{"formula": "cubic NaF(100)/β-BeO2H2(001) interface", "xc": "r2SCAN+rVV10", "work of separation [J/m²]": 0.422, "shortest distance across [Å]": 1.82, "interface dipole [eV]": -1.19}
{"formula": "monoclinic HfO2(10-1) deposited on α-BiTaO4(110)", "xc": "r2SCAN+rVV10 with HSE06 band edges", "valence offset (film less substrate) [eV]": -0.199, "conduction offset (film less substrate) [eV]": 1.25}
{"formula": "Mo2ReW2", "sg": "I4/mmm, tetragonal", "xc": "DFT (PBEsol)", "net moment [μB/atom]": 0.00}
{"formula": "orthorhombic BaGeO3(001) deposited on rhombohedral RbPrSe2(0001)", "xc": "r2SCAN+rVV10 with HSE06 band edges", "remark": "4f levels left out", "valence offset (film less substrate) [eV]": -3.93, "conduction offset (film less substrate) [eV]": -0.937}